## GdSeO₃Cl(010) surface (Pnma), d_slab = 7.0 Å
r2SCAN results
ionization potential (IP): 7.45 eV

## Rb₃NiF₇ (P4/mbm), sulfur-on-fluorine substitution (6-fold site), substitution level 1/28
MS0 results
remark: doubtful: differences from other cells or methods may come from unequal k-meshes, smearings or other settings
largest local magnetic moment (spin contribution): 0.831 μ_B